Relaxed structures from a DFT study of these cases:
- MoCl5 adsorbed on a full inhibitor layer of butylsilane (bound by SiH3(nBu) → SiC4H11* + ½ H2; 5.6 per nm²) on bare TiN(100)
- the reaction MoCl5 → MoCl4* + Cl* at a full inhibitor layer of butylsilane (bound by SiH3(nBu) → SiC4H11* + ½ H2; 5.6 per nm²) on bare TiN(100)
- the reaction [C4H10Si]H* + MoCl5 → [C4H10Si]MoCl4* + HCl at a full inhibitor layer of butylsilane (bound by SiH3(nBu) → SiC4H11* + ½ H2; 5.6 per nm²) on bare TiN(100)
- MoCl5 adsorbed on a full inhibitor layer of butylsilane (bound by SiH3(nBu) → SiC4H11* + ½ H2; 5.6 per nm²), less one molecule per cell, on bare TiN(100)
- the reaction [C4H10Si]H* + MoCl5 → [C4H10Si]MoCl4* + HCl at a full inhibitor layer of butylsilane (bound by SiH3(nBu) → SiC4H11* + ½ H2; 5.6 per nm²), less one molecule per cell, on bare TiN(100)

They can include metastable forms and reference structures, such as a clean host or a free molecule. Learned potentials proposed many of the starting structures, and made any amorphous part.

A slab (C40Cl5H110MoN80Si10Ti80), relaxed in r2SCAN+rVV10 with the first 80 atoms held:
326
Lattice="13.3585 0 0 0 13.3585 0 0 0 32.5" pbc="T T F"
N 0 0 6
N 6.679 0 6
Ti 4.676 0.668 6
Ti 11.355 0.668 6
N 2.672 1.336 6
N 9.351 1.336 6
Ti 0.668 2.004 6
Ti 7.347 2.004 6
N 5.343 2.672 6
N 12.023 2.672 6
Ti 3.34 3.34 6
Ti 10.019 3.34 6
N 1.336 4.008 6
N 8.015 4.008 6
Ti 6.011 4.676 6
Ti 12.691 4.676 6
N 4.008 5.343 6
N 10.687 5.343 6
Ti 2.004 6.011 6
Ti 8.683 6.011 6
N 0 6.679 6
N 6.679 6.679 6
Ti 4.676 7.347 6
Ti 11.355 7.347 6
N 2.672 8.015 6
N 9.351 8.015 6
Ti 0.668 8.683 6
Ti 7.347 8.683 6
N 5.343 9.351 6
N 12.023 9.351 6
Ti 3.34 10.019 6
Ti 10.019 10.019 6
N 1.336 10.687 6
N 8.015 10.687 6
Ti 6.011 11.355 6
Ti 12.691 11.355 6
N 4.008 12.023 6
N 10.687 12.023 6
Ti 2.004 12.691 6
Ti 8.683 12.691 6
Ti 0 0 8.112
Ti 6.679 0 8.112
N 4.676 0.668 8.112
N 11.355 0.668 8.112
Ti 2.672 1.336 8.112
Ti 9.351 1.336 8.112
N 0.668 2.004 8.112
N 7.347 2.004 8.112
Ti 5.343 2.672 8.112
Ti 12.023 2.672 8.112
N 3.34 3.34 8.112
N 10.019 3.34 8.112
Ti 1.336 4.008 8.112
Ti 8.015 4.008 8.112
N 6.011 4.676 8.112
N 12.691 4.676 8.112
Ti 4.008 5.343 8.112
Ti 10.687 5.343 8.112
N 2.004 6.011 8.112
N 8.683 6.011 8.112
Ti 0 6.679 8.112
Ti 6.679 6.679 8.112
N 4.676 7.347 8.112
N 11.355 7.347 8.112
Ti 2.672 8.015 8.112
Ti 9.351 8.015 8.112
N 0.668 8.683 8.112
N 7.347 8.683 8.112
Ti 5.343 9.351 8.112
Ti 12.023 9.351 8.112
N 3.34 10.019 8.112
N 10.019 10.019 8.112
Ti 1.336 10.687 8.112
Ti 8.015 10.687 8.112
N 6.011 11.355 8.112
N 12.691 11.355 8.112
Ti 4.008 12.023 8.112
Ti 10.687 12.023 8.112
N 2.004 12.691 8.112
N 8.683 12.691 8.112
N 0.011 0.005 10.241
Ti 4.685 0.67 10.245
Ti 11.374 0.673 10.213
N 2.672 1.344 10.238
N 9.352 1.343 10.22
Ti 0.676 2.035 10.225
Ti 7.332 2.01 10.218
Ti 3.334 3.35 10.248
N 8.015 4.016 10.219
Ti 5.996 4.652 10.232
Ti 12.695 4.683 10.244
N 3.994 5.351 10.244
Ti 8.702 6.012 10.209
N 6.67 6.684 10.231
Ti 11.374 7.349 10.239
Ti 4.642 7.36 10.228
N 2.661 8.008 10.248
N 9.351 8.019 10.238
Ti 0.673 8.68 10.236
Ti 7.34 8.712 10.221
N 12.024 9.349 10.236
N 5.334 9.358 10.237
Ti 3.336 10.034 10.229
Ti 10.006 10.022 10.24
N 1.337 10.693 10.241
Ti 12.69 11.356 10.221
N 10.687 12.026 10.23
Ti 2.006 12.705 10.233
N 6.681 -0.001 10.254
N 5.332 2.669 10.254
N 12.024 2.675 10.261
Ti 10.034 3.352 10.275
N 1.346 4.007 10.262
N 10.692 5.35 10.282
Ti 1.966 5.997 10.265
N 13.356 6.687 10.272
N 8.016 10.695 10.286
Ti 6.028 11.354 10.266
N 4.013 12.022 10.255
Ti 8.675 12.697 10.268
Ti 9.354 1.402 12.231
Ti 7.944 4.053 12.238
N 12.728 4.638 12.173
Ti 6.652 6.687 12.224
Ti 6.596 0.033 12.322
N 4.649 0.646 12.338
N 11.353 0.661 12.274
Ti 2.689 1.346 12.31
N 0.676 1.997 12.31
N 7.348 2.029 12.27
N 3.387 3.358 12.314
Ti 4.011 5.35 12.305
N 1.972 5.991 12.331
N 8.66 6.015 12.29
N 4.684 7.362 12.298
N 11.335 7.372 12.321
Ti 9.323 8.016 12.285
N 7.285 8.629 12.287
N 0.703 8.709 12.304
Ti 5.313 9.362 12.303
N 3.305 10.005 12.303
N 10.041 10.025 12.346
Ti 1.312 10.726 12.31
N 12.68 11.348 12.295
Ti 10.772 12.005 12.251
N 2.03 12.703 12.321
Ti 0.023 0.013 12.362
Ti 5.34 2.654 12.407
Ti 12.057 2.665 12.439
N 10.009 3.37 12.419
N 5.987 4.684 12.366
Ti 2.656 8.039 12.37
Ti 12.034 9.36 12.364
N 6.043 11.36 12.357
Ti 3.986 12.011 12.398
Ti 10.708 5.39 12.502
Ti 13.3 6.678 12.517
Ti 8.024 10.571 12.542
Ti 1.339 3.992 12.621
N 8.688 12.758 12.574
H 8.909 7.814 14.239
H 2.769 1.408 14.259
H 0.58 4.18 14.336
H 3.83 5.659 14.27
H 5.072 9.535 14.258
H 8.437 10.892 14.27
H 1.105 10.975 14.288
H 10.512 12.137 14.287
Si 9.008 12.403 14.285
H 6.559 0.231 14.382
Mo 10.52 3.612 14.436
H 6.589 6.567 14.388
H 13.123 7.199 14.405
Si 12.59 5.023 14.562
Cl 9.211 1.404 14.711
Si 3.018 6.925 14.739
Si 0.329 12.257 14.729
Si 2.122 2.708 14.81
Cl 7.767 3.952 14.832
Si 12.545 8.637 14.812
Si 8.212 9.045 14.796
Si 4.268 10.787 14.76
Si 5.607 1.403 14.878
Cl 12.177 1.954 14.859
Cl 10.099 5.901 15.061
H 6.854 8.553 15.136
H 3.074 10.015 15.235
H 4.486 0.484 15.259
H 1.871 6.138 15.273
H 12.448 11.583 15.252
Si 6.627 5.575 15.489
H 11.37 8.094 15.539
H 1.082 2.034 15.605
H 5.352 4.878 15.605
H 4.118 3.783 15.919
H 1.232 9.554 15.977
H 2.208 13.258 16.016
H 4.886 7.937 16.077
C 8.571 12.455 16.129
C 3.276 3.17 16.234
H 6.016 11.82 16.232
C 4.053 7.263 16.312
C 0.352 8.979 16.277
H 9.95 9.979 16.324
C 1.323 12.672 16.29
H 7.836 13.239 16.296
C 12.98 5.192 16.438
C 9.153 9.238 16.446
C 5.251 11.054 16.378
H 8.081 11.518 16.375
H 7.44 1.977 16.516
H 3.688 2.201 16.543
H 0.633 5.606 16.462
H 9.699 8.292 16.542
H 10.469 0.057 16.624
C 6.352 1.914 16.592
H 4.481 6.288 16.569
H 0.722 7.995 16.588
H 5.779 10.113 16.585
H 6.027 2.953 16.728
H 13.098 4.14 16.741
H 1.7 11.719 16.678
H 8.315 6.642 16.877
H 0.112 0.959 17.028
C 9.782 12.666 17.043
H 10.207 1.932 17.096
C 7.317 6.241 17.064
H 10.386 11.755 17.101
H 2.333 4.837 17.237
H 12.072 6.983 17.232
H 12.707 10.657 17.209
Cl 10.366 3.199 17.297
H 6.677 7.088 17.325
C 0.549 0.026 17.4
C 2.59 3.795 17.449
C 12.164 5.926 17.496
H 3.005 8.771 17.457
C 13.019 9.641 17.474
H 4.019 12.443 17.477
H 11.134 5.559 17.551
C 3.349 7.742 17.579
H 3.495 10.787 17.616
C 4.39 11.42 17.588
H 1.642 3.283 17.654
H 12.097 9.1 17.72
H 13.062 12.764 17.723
H 6.425 0.149 17.841
H 2.448 7.141 17.755
C 8.399 9.476 17.759
H 7.856 10.424 17.762
C 6.011 1.16 17.877
H 7.941 4.366 17.948
H 7.629 8.713 17.894
H 4.928 1.032 17.984
H 2.296 0.927 18.242
C 7.352 5.246 18.221
H 8.759 0.647 18.365
H 6.341 4.882 18.429
C 9.342 13.082 18.443
H 4.411 4.241 18.482
H 1.49 10.191 18.461
C 1.438 0.342 18.597
H 5.171 8.21 18.616
C 3.458 3.745 18.699
C 0.549 9.688 18.713
H 0.475 6.197 18.816
C 4.255 7.636 18.803
H 10.11 10.204 18.842
H 8.646 12.332 18.834
H 7.607 2.17 18.904
H 3.706 2.701 18.925
C 12.814 5.798 18.871
H 4.573 6.592 18.92
C 5.108 11.282 18.928
H 6.053 11.834 18.899
H 11.198 0.672 19.044
H 9.849 8.482 18.995
H 0.822 8.664 18.992
C 9.328 9.446 18.969
H 1.853 12.766 18.988
C 6.563 1.899 19.098
H 12.923 4.735 19.119
H 5.385 10.234 19.083
H 6.037 2.851 19.196
H 8.917 6.287 19.247
H 0.273 2.018 19.334
C 10.494 13.28 19.413
C 7.93 5.874 19.483
H 11.052 12.352 19.553
C 0.728 1.096 19.711
H 2.558 5.434 19.71
H 11.934 7.575 19.746
H 13.082 11.445 19.671
H 7.303 6.725 19.772
C 2.806 4.391 19.912
C 13.267 10.393 19.899
C 12.045 6.512 19.973
H 3.292 9.163 19.997
H 4.025 12.834 19.977
H 11.042 6.091 20.089
C 3.603 8.122 20.089
C 4.264 11.776 20.095
H 13.288 0.494 20.152
H 1.878 3.879 20.175
H 12.309 9.936 20.165
H 3.314 11.239 20.15
H 6.962 0.165 20.348
H 2.711 7.537 20.325
C 8.595 9.675 20.283
H 8.097 10.648 20.295
H 10.139 0.25 20.392
C 6.473 1.141 20.414
H 8.693 4.052 20.378
H 7.823 8.916 20.439
H 1.417 1.369 20.514
C 8.041 4.891 20.639
H 5.436 0.97 20.705
H 3.463 4.366 20.785
H 0.55 10.356 20.783
H 7.064 4.478 20.9
H 12.552 6.429 20.937
H 4.284 8.049 20.939
H 9.276 9.638 21.136
H 4.777 11.65 21.051
H 6.954 1.7 21.22
H 8.452 5.368 21.531

A slab (C40Cl4H109MoN80Si10Ti80, net moment 0.7 μB), relaxed in r2SCAN+rVV10 with the first 80 atoms held:
324
Lattice="13.3585 0 0 0 13.3585 0 0 0 32.5" pbc="T T F"
N 0 0 6
N 6.679 0 6
Ti 4.676 0.668 6
Ti 11.355 0.668 6
N 2.672 1.336 6
N 9.351 1.336 6
Ti 0.668 2.004 6
Ti 7.347 2.004 6
N 5.343 2.672 6
N 12.023 2.672 6
Ti 3.34 3.34 6
Ti 10.019 3.34 6
N 1.336 4.008 6
N 8.015 4.008 6
Ti 6.011 4.676 6
Ti 12.691 4.676 6
N 4.008 5.343 6
N 10.687 5.343 6
Ti 2.004 6.011 6
Ti 8.683 6.011 6
N 0 6.679 6
N 6.679 6.679 6
Ti 4.676 7.347 6
Ti 11.355 7.347 6
N 2.672 8.015 6
N 9.351 8.015 6
Ti 0.668 8.683 6
Ti 7.347 8.683 6
N 5.343 9.351 6
N 12.023 9.351 6
Ti 3.34 10.019 6
Ti 10.019 10.019 6
N 1.336 10.687 6
N 8.015 10.687 6
Ti 6.011 11.355 6
Ti 12.691 11.355 6
N 4.008 12.023 6
N 10.687 12.023 6
Ti 2.004 12.691 6
Ti 8.683 12.691 6
Ti 0 0 8.112
Ti 6.679 0 8.112
N 4.676 0.668 8.112
N 11.355 0.668 8.112
Ti 2.672 1.336 8.112
Ti 9.351 1.336 8.112
N 0.668 2.004 8.112
N 7.347 2.004 8.112
Ti 5.343 2.672 8.112
Ti 12.023 2.672 8.112
N 3.34 3.34 8.112
N 10.019 3.34 8.112
Ti 1.336 4.008 8.112
Ti 8.015 4.008 8.112
N 6.011 4.676 8.112
N 12.691 4.676 8.112
Ti 4.008 5.343 8.112
Ti 10.687 5.343 8.112
N 2.004 6.011 8.112
N 8.683 6.011 8.112
Ti 0 6.679 8.112
Ti 6.679 6.679 8.112
N 4.676 7.347 8.112
N 11.355 7.347 8.112
Ti 2.672 8.015 8.112
Ti 9.351 8.015 8.112
N 0.668 8.683 8.112
N 7.347 8.683 8.112
Ti 5.343 9.351 8.112
Ti 12.023 9.351 8.112
N 3.34 10.019 8.112
N 10.019 10.019 8.112
Ti 1.336 10.687 8.112
Ti 8.015 10.687 8.112
N 6.011 11.355 8.112
N 12.691 11.355 8.112
Ti 4.008 12.023 8.112
Ti 10.687 12.023 8.112
N 2.004 12.691 8.112
N 8.683 12.691 8.112
N 0.012 0.005 10.235
Ti 4.685 0.672 10.248
Ti 11.376 0.667 10.213
N 2.673 1.345 10.239
N 9.357 1.343 10.239
Ti 0.675 2.027 10.217
Ti 7.34 2.004 10.234
N 12.02 2.679 10.249
N 8.013 4.014 10.236
Ti 5.991 4.651 10.223
Ti 12.693 4.694 10.242
N 3.996 5.35 10.242
Ti 8.699 6.008 10.206
N 6.67 6.682 10.236
Ti 11.368 7.343 10.24
Ti 4.643 7.359 10.227
N 9.35 8.018 10.235
Ti 0.672 8.679 10.24
Ti 7.34 8.713 10.224
N 12.026 9.346 10.236
N 5.334 9.359 10.237
Ti 3.334 10.033 10.23
Ti 10.013 10.022 10.235
N 1.338 10.692 10.244
Ti 12.695 11.356 10.219
N 10.687 12.025 10.224
Ti 2.005 12.704 10.232
N 6.683 0.001 10.258
N 5.336 2.666 10.258
Ti 3.338 3.35 10.252
Ti 10.035 3.362 10.28
N 1.345 4.006 10.265
N 10.687 5.352 10.273
Ti 1.975 5.999 10.263
N -0.001 6.689 10.272
N 2.662 8.009 10.25
N 8.016 10.694 10.282
Ti 6.025 11.359 10.266
N 4.012 12.022 10.256
Ti 8.674 12.688 10.257
N 12.718 4.645 12.182
Ti 6.651 6.687 12.227
Ti 10.78 11.991 12.24
Ti 6.598 0.039 12.332
N 4.647 0.645 12.337
N 11.383 0.668 12.289
Ti 2.681 1.341 12.312
Ti 9.374 1.398 12.262
N 0.638 1.998 12.329
N 7.364 2.022 12.299
N 3.387 3.359 12.325
Ti 7.959 4.047 12.263
Ti 4.011 5.345 12.308
N 1.975 5.995 12.328
N 8.653 6.015 12.28
N 4.689 7.36 12.296
N 11.339 7.378 12.315
Ti 9.328 8.02 12.279
N 7.281 8.623 12.285
N 0.705 8.705 12.309
Ti 5.308 9.363 12.302
N 3.304 10.004 12.3
N 10.04 10.018 12.338
Ti 1.309 10.727 12.315
N 12.683 11.346 12.292
N 2.023 12.702 12.315
Ti 0.006 0.029 12.363
Ti 5.333 2.657 12.412
Ti 12.063 2.697 12.354
N 10.026 3.369 12.377
N 5.995 4.678 12.356
Ti 2.66 8.032 12.379
Ti 12.035 9.352 12.369
N 6.041 11.361 12.356
Ti 3.986 12.015 12.396
Ti 10.692 5.39 12.534
Ti 13.302 6.68 12.48
Ti 8.013 10.566 12.506
Ti 1.339 3.994 12.566
N 8.697 12.746 12.575
H 8.906 7.811 14.206
H 2.533 1.292 14.256
H 0.677 4.284 14.313
H 3.891 5.638 14.262
H 5.064 9.535 14.252
H 8.389 10.831 14.257
H 1.078 11.035 14.303
H 10.509 11.96 14.263
Si 9.032 12.33 14.262
H 6.54 0.252 14.369
H 13.104 7.162 14.391
Mo 10.461 3.608 14.486
H 6.555 6.42 14.469
Si 12.558 4.864 14.615
Cl 9.713 1.298 14.691
Si 1.868 2.61 14.744
Si 3.09 6.912 14.738
Si 4.241 10.779 14.743
Si 0.261 12.294 14.742
Cl 7.787 3.832 14.838
Si 12.551 8.606 14.805
Si 8.184 9.015 14.775
Si 5.558 1.397 14.868
Cl 10.108 5.935 14.979
H 6.82 8.517 15.076
H 4.427 0.47 15.197
H 3.037 10.002 15.184
H 12.387 11.583 15.225
H 0.598 2.059 15.292
H 1.959 6.12 15.288
H 11.34 8.127 15.516
Si 6.634 5.432 15.577
H 5.367 4.708 15.717
H 3.876 3.555 15.819
H 1.222 9.557 15.964
H 4.947 7.971 16.086
C 8.532 12.508 16.07
H 2.089 13.321 16.083
H 7.883 0.017 16.169
C 3.014 2.997 16.196
C 4.135 7.264 16.298
C 0.348 8.976 16.268
H 9.896 9.955 16.323
H 7.922 11.637 16.307
H 5.92 11.856 16.259
C 1.195 12.734 16.329
C 13.027 5.271 16.421
H 0.635 5.776 16.366
C 9.096 9.214 16.426
C 5.175 11.066 16.378
H 7.378 1.945 16.526
H 3.399 2.013 16.499
H 4.595 6.298 16.536
H 9.637 8.266 16.54
C 6.288 1.872 16.592
H 0.726 8.002 16.6
H 5.723 10.141 16.601
H 10.422 0.019 16.728
H 1.566 11.791 16.746
H 5.954 2.905 16.753
H 13.232 4.258 16.79
Cl 10.66 3.148 16.881
H 8.325 6.585 16.869
H 13.293 1.022 16.998
C 7.397 6.072 17.128
H 10.249 11.684 17.129
C 9.7 12.627 17.059
H 2.192 4.727 17.195
H 11.997 7.02 17.172
H 12.671 10.658 17.161
C 0.369 0.097 17.395
C 2.443 3.69 17.429
C 12.997 9.652 17.447
H 3.879 12.422 17.445
C 12.18 5.984 17.469
H 6.711 6.825 17.526
H 3.031 8.709 17.473
H 3.371 10.759 17.532
H 11.205 5.504 17.566
C 3.395 7.683 17.567
C 4.258 11.402 17.556
H 1.506 3.21 17.734
H 2.504 7.057 17.701
H 12.082 9.101 17.699
C 8.293 9.458 17.706
H 7.789 10.427 17.695
H 12.874 12.832 17.69
H 6.377 0.081 17.797
H 8.289 4.201 17.755
H 7.488 8.72 17.786
H 4.856 0.928 17.933
C 5.938 1.081 17.852
C 7.671 4.998 18.182
H 8.639 0.617 18.314
H 2.083 1.002 18.307
H 4.339 4.173 18.31
H 1.45 10.257 18.435
C 9.187 13.039 18.434
H 6.73 4.539 18.498
C 1.211 0.418 18.627
C 3.409 3.67 18.607
H 0.525 6.419 18.708
H 5.188 8.142 18.663
C 0.519 9.738 18.691
H 3.684 2.634 18.83
C 12.894 5.956 18.819
C 4.272 7.556 18.811
H 8.466 12.299 18.798
H 7.486 2.107 18.936
H 4.595 6.512 18.916
H 9.957 10.128 18.891
C 4.92 11.249 18.921
H 5.852 11.822 18.947
H 9.296 6.083 19.041
H 9.67 8.402 18.973
H 0.811 8.725 18.989
C 9.165 9.374 18.955
H 1.611 12.842 19.032
H 10.984 0.661 19.093
C 6.45 1.796 19.105
H 13.083 4.912 19.098
H 5.212 10.204 19.064
H 5.887 2.725 19.231
H 13.351 2.077 19.322
C 8.389 5.579 19.392
C 10.3 13.245 19.445
H 2.531 5.355 19.644
H 13 11.492 19.611
H 10.876 12.329 19.6
C 0.459 1.168 19.717
H 11.897 7.687 19.662
H 7.763 6.355 19.85
C 2.833 4.327 19.852
C 12.128 6.654 19.934
C 13.211 10.449 19.859
H 9.424 3.774 19.979
H 3.275 9.056 20.013
H 3.068 11.149 20.049
H 3.765 12.756 19.961
H 13.021 0.553 20.141
H 11.184 6.146 20.14
C 3.577 8.011 20.087
H 12.263 9.973 20.125
C 4.013 11.697 20.058
H 1.946 3.792 20.197
C 8.369 9.566 20.238
H 6.919 0.048 20.307
H 2.674 7.425 20.275
H 7.586 8.807 20.329
H 7.88 10.543 20.258
H 9.905 0.2 20.414
C 6.367 0.987 20.39
C 8.754 4.518 20.419
H 1.124 1.457 20.534
H 5.335 0.742 20.643
H 3.555 4.348 20.671
H 0.488 10.443 20.748
H 7.862 3.997 20.777
H 12.703 6.677 20.862
H 4.227 7.909 20.958
H 4.478 11.548 21.035
H 9.006 9.493 21.122
H 6.789 1.544 21.229
H 9.255 4.954 21.284

A slab (C40H110N80Si10Ti80), relaxed in r2SCAN+rVV10 with the first 80 atoms held:
320
Lattice="13.3585 0 0 0 13.3585 0 0 0 27.5" pbc="T T F"
N 0 0 6
N 6.679 0 6
Ti 4.676 0.668 6
Ti 11.355 0.668 6
N 2.672 1.336 6
N 9.351 1.336 6
Ti 0.668 2.004 6
Ti 7.347 2.004 6
N 5.343 2.672 6
N 12.023 2.672 6
Ti 3.34 3.34 6
Ti 10.019 3.34 6
N 1.336 4.008 6
N 8.015 4.008 6
Ti 6.011 4.676 6
Ti 12.691 4.676 6
N 4.008 5.343 6
N 10.687 5.343 6
Ti 2.004 6.011 6
Ti 8.683 6.011 6
N 0 6.679 6
N 6.679 6.679 6
Ti 4.676 7.347 6
Ti 11.355 7.347 6
N 2.672 8.015 6
N 9.351 8.015 6
Ti 0.668 8.683 6
Ti 7.347 8.683 6
N 5.343 9.351 6
N 12.023 9.351 6
Ti 3.34 10.019 6
Ti 10.019 10.019 6
N 1.336 10.687 6
N 8.015 10.687 6
Ti 6.011 11.355 6
Ti 12.691 11.355 6
N 4.008 12.023 6
N 10.687 12.023 6
Ti 2.004 12.691 6
Ti 8.683 12.691 6
Ti 0 0 8.112
Ti 6.679 0 8.112
N 4.676 0.668 8.112
N 11.355 0.668 8.112
Ti 2.672 1.336 8.112
Ti 9.351 1.336 8.112
N 0.668 2.004 8.112
N 7.347 2.004 8.112
Ti 5.343 2.672 8.112
Ti 12.023 2.672 8.112
N 3.34 3.34 8.112
N 10.019 3.34 8.112
Ti 1.336 4.008 8.112
Ti 8.015 4.008 8.112
N 6.011 4.676 8.112
N 12.691 4.676 8.112
Ti 4.008 5.343 8.112
Ti 10.687 5.343 8.112
N 2.004 6.011 8.112
N 8.683 6.011 8.112
Ti 0 6.679 8.112
Ti 6.679 6.679 8.112
N 4.676 7.347 8.112
N 11.355 7.347 8.112
Ti 2.672 8.015 8.112
Ti 9.351 8.015 8.112
N 0.668 8.683 8.112
N 7.347 8.683 8.112
Ti 5.343 9.351 8.112
Ti 12.023 9.351 8.112
N 3.34 10.019 8.112
N 10.019 10.019 8.112
Ti 1.336 10.687 8.112
Ti 8.015 10.687 8.112
N 6.011 11.355 8.112
N 12.691 11.355 8.112
Ti 4.008 12.023 8.112
Ti 10.687 12.023 8.112
N 2.004 12.691 8.112
N 8.683 12.691 8.112
N 0.004 0 10.25
Ti 11.369 0.67 10.243
N 2.67 1.344 10.242
Ti 0.664 2.013 10.23
Ti 7.337 2.031 10.248
N 12.017 2.679 10.245
Ti 3.347 3.349 10.239
Ti 10.006 3.361 10.237
Ti 6.015 4.666 10.234
Ti 12.688 4.68 10.239
N 10.693 5.347 10.25
N 4.006 5.351 10.237
Ti 1.992 6.015 10.233
Ti 8.687 6.002 10.229
N 6.676 6.686 10.227
N 13.355 6.686 10.241
Ti 11.351 7.346 10.238
Ti 4.663 7.356 10.231
N 9.348 8.015 10.239
Ti 0.672 8.688 10.237
Ti 7.345 8.705 10.237
N 12.027 9.344 10.246
N 5.338 9.358 10.24
Ti 3.334 10.028 10.233
Ti 10.025 10.023 10.232
N 1.336 10.694 10.241
Ti 6.008 11.367 10.244
Ti 12.688 11.355 10.231
N 10.684 12.029 10.232
Ti 2.002 12.699 10.238
N 6.684 0.011 10.265
Ti 4.682 0.671 10.251
N 9.35 1.342 10.254
N 5.339 2.67 10.254
N 1.339 4.005 10.252
N 8.009 4.022 10.258
N 2.669 8.014 10.25
N 8.018 10.692 10.252
N 4.005 12.024 10.257
Ti 8.67 12.682 10.287
Ti 6.589 0.047 12.333
N 4.641 0.652 12.34
Ti 2.669 1.343 12.318
Ti 9.381 1.438 12.265
N 0.635 1.992 12.308
N 7.372 2.036 12.338
Ti 12.031 2.689 12.315
N 3.366 3.36 12.317
N 9.992 3.352 12.342
N 5.973 4.679 12.31
N 12.725 4.687 12.302
Ti 4.005 5.359 12.31
N 1.974 5.995 12.305
N 8.705 6.039 12.316
Ti 6.674 6.702 12.291
Ti 13.347 6.705 12.314
N 11.332 7.335 12.315
N 4.691 7.366 12.302
Ti 9.353 8.009 12.31
N 0.696 8.697 12.321
N 7.313 8.668 12.317
Ti 5.308 9.368 12.315
N 3.306 10.003 12.31
N 10.054 10.018 12.308
Ti 1.306 10.707 12.318
N 12.67 11.331 12.31
N 6.035 11.37 12.335
Ti 10.767 11.983 12.263
N 2.025 12.707 12.326
Ti 0.003 0.031 12.385
N 11.355 0.677 12.361
Ti 5.333 2.684 12.407
Ti 1.34 4.016 12.394
Ti 7.985 4.065 12.42
Ti 10.685 5.337 12.4
Ti 2.676 8.021 12.394
Ti 12.021 9.33 12.396
Ti 7.976 10.59 12.369
Ti 3.99 12.014 12.406
N 8.665 12.704 12.605
H 2.452 1.518 14.25
H 3.829 5.523 14.232
H 6.628 6.543 14.183
H 11.908 2.981 14.292
H 13.255 6.963 14.257
H 9.108 8.118 14.262
H 5.119 9.544 14.26
H 1.09 10.932 14.279
H 10.447 11.983 14.284
Si 9.119 12.744 14.303
H 6.564 0.36 14.392
H 10.099 1.792 14.494
Si 1.755 2.842 14.728
Si 3.099 6.82 14.734
Si 8.401 9.437 14.732
Si 0.35 12.237 14.734
Si 5.597 1.548 14.81
Si 11.586 4.456 14.762
Si 7.218 5.202 14.756
Si 12.47 8.212 14.771
Si 4.34 10.811 14.768
C 9.564 1.029 15.072
H 12.994 4.852 15.082
H 5.889 4.722 15.24
H 4.474 0.664 15.261
H 1.914 6.109 15.319
H 7.15 8.814 15.264
H 3.139 10.065 15.273
H 12.489 11.564 15.295
H 8.247 12.122 15.313
H 8.645 1.497 15.429
H 0.563 2.185 15.352
H 11.328 7.44 15.375
H 3.767 3.854 15.781
H 5.058 7.866 15.881
H 1.122 9.208 15.857
H 2.284 13.272 15.908
H 10.325 10.403 16.029
H 9.083 6.189 16.123
H 6.15 11.887 16.137
H 11.43 1.109 16.185
C 2.951 3.223 16.15
H 7.59 7.082 16.23
C 4.266 7.173 16.189
C 0.257 8.642 16.224
C 1.431 12.661 16.229
C 10.459 0.614 16.281
H 7.345 2.64 16.251
H 9.747 3.853 16.312
C 8.006 6.069 16.262
C 9.475 9.753 16.27
C 5.379 11.134 16.332
H 10.699 12.898 16.264
H 3.401 2.259 16.421
C 6.331 2.257 16.417
H 4.771 6.223 16.41
C 10.817 4.038 16.453
H 9.914 8.778 16.517
H 5.909 10.196 16.54
H 5.735 3.16 16.586
H 0.653 7.683 16.584
H 1.852 11.712 16.581
H 11.259 3.087 16.768
H 0.287 0.945 17.064
H 12.58 10.349 17.066
H 1.949 4.836 17.186
H 10.78 6.069 17.256
H 3.127 8.661 17.27
H 8.32 11.275 17.312
C 2.345 3.839 17.407
H 13.154 5.385 17.385
C 12.962 9.376 17.395
H 4.133 12.527 17.417
C 0.702 13.342 17.388
C 3.583 7.682 17.455
C 8.739 10.279 17.503
H 6.863 0.496 17.569
C 9.809 0.932 17.62
H 9.45 1.963 17.601
C 11.034 5.054 17.582
C 7.689 5.473 17.63
C 4.561 11.53 17.563
H 8.922 0.3 17.739
C 6.279 1.415 17.69
H 1.491 3.239 17.744
H 6.623 5.219 17.686
H 2.756 7.014 17.73
H 12.086 8.814 17.74
H 7.879 9.635 17.723
H 3.705 10.853 17.674
H 13.205 12.728 17.697
H 8.222 4.528 17.776
H 5.248 1.088 17.869
H 4.219 4.534 18.191
C 12.442 5.079 18.158
H 1.419 10.172 18.223
H 2.483 0.801 18.256
H 5.382 8.44 18.33
H 10.341 4.819 18.4
C 3.362 3.942 18.539
H 12.73 4.061 18.451
H 10.538 10.924 18.479
C 1.619 0.209 18.585
C 4.55 7.789 18.627
C 0.559 9.583 18.566
H 11.603 1.413 18.731
H 7.803 2.535 18.707
H 9.065 6.736 18.707
H 7.421 7.336 18.661
C 9.642 10.343 18.729
H 6.259 12.129 18.741
C 10.742 0.744 18.804
H 3.755 2.941 18.757
C 8.018 6.424 18.779
H 4.992 6.804 18.818
C 6.781 2.199 18.903
H 0.965 8.612 18.871
C 5.367 11.507 18.858
H 2.021 12.602 18.906
H 11.125 13.08 18.853
H 6.185 3.112 18.998
H 9.999 9.332 18.959
H 5.734 10.49 19.033
H 12.274 7.035 19.076
C 12.537 6.012 19.357
H 0.549 1.876 19.474
H 12.869 11.246 19.485
H 2.413 5.566 19.603
H 10.231 0.952 19.746
H 3.431 9.29 19.71
H 8.628 11.964 19.745
C 0.947 0.899 19.763
C 2.788 4.56 19.804
H 0.183 6.031 19.781
C 13.27 10.267 19.761
C 3.902 8.323 19.896
C 8.961 10.943 19.949
H 4.214 13.004 19.918
H 0.113 0.305 20.146
H 7.312 0.494 20.141
H 11.848 5.702 20.148
C 7.752 5.804 20.143
C 4.567 11.981 20.063
C 6.748 1.427 20.213
H 1.953 3.967 20.187
H 6.704 5.507 20.24
H 12.44 9.672 20.152
H 8.08 10.363 20.235
H 3.686 11.356 20.226
H 8.359 4.905 20.289
H 3.124 7.646 20.256
H 5.726 1.171 20.498
H 1.649 1.057 20.584
H 3.537 4.637 20.595
H 0.626 10.419 20.572
H 4.63 8.453 20.7
H 9.634 10.979 20.808
H 7.181 2.015 21.025
H 7.98 6.496 20.955
H 5.165 11.958 20.977
